Computed values

Crystal, Space group, System, Method, Remark, Minimum optical phonon frequency ω_min at the Γ point (imaginary modes negative) [1/cm]
InBP2, R3m, -, PBEsol, -, 81.26
Cd2AsCl, R3m, +1.6% biaxial strain in the (0001) plane, PBEsol, -, 25.33
ordered KBeAs0.5P0.5, P-6m2, -, PBE, doubtful, -83.83
LiBa2LaTi4O12, I4/mmm, -, SevenNet-l3i5 (machine-learned potential), -, -196.2
SrPbGe2O6, P4/mmm, -, PBEsol, -, -101.3
ScCu2GaO4, P-3m1, -, PBE, -, 52.39
ordered GeTe0.25Se0.75, R3m, -, PBEsol, -, 53.62
Sb2Sc5N7, I-4m2, -, MACE-MPA-0 (machine-learned potential), doubtful: it relaxed to a cell whose proportions differ from the given one's by over 8%, -141.4
BAs, P6_3/mmc, "+3% biaxial strain in the (0001) plane, other dimensions held", rev-vdW-DF2, -, 26.21
ordered In0.5Ga0.5As0.5Sb0.5, R3m, on the lattice of InGaPSb, PW91, -, 41.63
wurtzite InSb, -, -, PBE, -, 29.07
AlGa3P4, P-43m, +1.5% biaxial strain in the (001) plane, PBEsol, -, 97.03